Calculated properties

At the DFT-PBE level, Bi2Ga2AlN5 (I-4m2, tetragonal) shows an energy of formation of 0.13 eV/atom.
At the DFT (LDA) level, GeSi2O6 (C222, orthorhombic) shows a lattice constant a of 5.111 Å, a lattice constant b of 8.985 Å, a lattice constant c of 5.646 Å, a density of 2.880 g/cm³, a mean distance to the nearest neighbour of 1.621 Å and a shortest distance from O to its first shell of neighbours of 1.606 Å.
At the DFT-PBEsol level, CuGaAl (Fmmm) (-1.5% biaxial strain in the (001) plane) shows a longest distance from Ga to its first shell of neighbours of 3.278 Å and a strain normal to the (001) plane of 1.323 %.
According to GFN1-xTB (tight binding), anatase TiO2 (I41/amd) (+0.8% biaxial strain in the (100) plane) has an energy relative to the unstrained cell of 0.451 meV/atom and a mean in-plane stress, positive in tension of 0.884 GPa.